Computed values

compound, symmetry, case, theory, remark, result, observed
LaNiSi, I4_1md, "(110) facet, thickness t = 4.4 Å", DFT (LDA), -, average nearest-neighbour interatomic distance 2.360 angstrom; film thickness measured between the outermost atomic centers 3.130 angstrom; minimum atomic pair distance r_min 2.202 angstrom, -
Ga6TeSe3S2, Cm, "isolated sheet, N = 3 layers", HSE06@PBE, doubtful, CBM depth below vacuum 4.26 eV, -
wurtzite InN, P63mc, "Pb substituting for In, 5.56% Pb", DFT (r2SCAN), -, computed maximum bandgap in the neighbourhood of the Fermi energy 0.204 eV; computed energy gap between occupied and unoccupied states 0.000 eV, undoped InN (P63mc): band gap = 0.7 eV (approximate)
GaAlSbAs, I2_12_12_1, -, DFT-PBEsol, -, enthalpy of formation -0.23 eV atom⁻¹, -
YAlO3, Imma, "La substituting for Y, 1 in 8", DFT-PBEsol, -, substitution energy E_sub 0.20 eV, -
wurtzite AlN, P63mc, "Pb substituting for Al, under -1.5% of biaxial strain in the (0001) plane, 1 in 18", MACE-MPA-0 (machine-learned potential), -, substitution energy E_sub 6.29 eV, -
WSTe, R3m, -, DFT (LDA), -, computed minimum direct band gap 1.649 eV, -
Y2Sc3N5, Immm, -, MACE-MPA-0 (machine-learned potential), -, lowest optical-branch frequency at the BZ center (negative for an imaginary mode) 140.6 cm⁻¹, -